{"compound": "trigonal lead cadmium selenide Pb2CdSe3", "space_group": "P-3m1, trigonal", "system": "neutral Pb antisite on the Cd site (PbCd), calculated in a cell of 24 atoms", "method": "DSH", "computed widest gap near the Fermi level [eV]": 0.414, "computed gap between filled and empty levels [eV]": 0.414}
{"compound": "tetragonal calcium rhodium germanide CaRh2Ge2", "space_group": "P4/nmm, tetragonal", "system": "(100) face, film 6.3 angstroms in thickness", "method": "PBEsol", "work function [eV]": 4.0}
{"compound": "orthorhombic Mn-Fe-Al compound MnFe6Al5", "space_group": "Cmmm, orthorhombic", "system": "(010) face, film 18.0 angstroms in thickness", "method": "PBEsol", "mean distance to the nearest neighbour [Å]": 2.420, "distance between the film's outermost nuclei [Å]": 16.43, "shortest distance between two atoms [Å]": 2.374}
{"compound": "tetragonal Ti-Ni-Al compound Ti2NiAl", "space_group": "I4/mmm, tetragonal", "system": "(100) face, film 6.2 angstroms in thickness", "method": "HSEsol", "remark": "doubtful: it includes the strain energy of another functional's geometry", "surface energy [J/m²]": 2.1}
{"compound": "monoclinic barium lanthanum tantalum oxide Ba2LaTaO6", "space_group": "C2/m, monoclinic", "system": "S replacing O (SO) (4-fold site), S doping level: 16.7%", "method": "MN15", "computed widest gap near the Fermi level [eV]": 5.405, "computed gap between filled and empty levels [eV]": 5.405}
{"compound": "hexagonal strontium palladium antimonide SrPdSb", "space_group": "P63/mmc, hexagonal", "system": "(11-20) face, film 6.7 angstroms in thickness", "method": "HISS", "work function [eV]": 3.7}
{"compound": "orthorhombic Ta-Ru-Ni compound Ta5Ru6Ni", "space_group": "Immm, orthorhombic", "system": "neutral vacancy on the Ru sublattice (VRu) (next to 1 Ni, 5 Ru and 7 Ta), calculated in a cell of 24 atoms", "method": "SOGGA", "density of states within about 0.4 eV of the Fermi level [states/eV per atom]": 0.628}
{"compound": "tetragonal Pt-Ag compound Pt2Ag3", "space_group": "I4/mmm, tetragonal", "system": "(101) face, film 5.5 angstroms in thickness", "method": "HSE06", "work function [eV]": 4.7}
{"compound": "triclinic gold bismuth sulfide Au5BiS4", "space_group": "P-1, triclinic", "system": "(100) face, film 12.1 angstroms in thickness", "method": "r2SCAN", "ionization potential [eV]": 5.3}
{"compound": "tetragonal zirconium sulfide Zr5S4", "space_group": "I4/m, tetragonal", "method": "PBEsol", "density of states within about 0.4 eV of the Fermi level [states/eV per atom]": 0.660}
{"compound": "Ir8Cu", "space_group": "I4/mmm", "system": "(110) surface, 5.7 Å film", "method": "HSE06", "density of states within about 0.2 eV of the Fermi level [states/eV per atom]": 0.585}
{"compound": "monoclinic AlCuSTe", "space_group": "Cc, monoclinic", "system": "(010) face, film 7.9 angstroms in thickness", "method": "HSE06", "ionization potential [eV]": 5.8}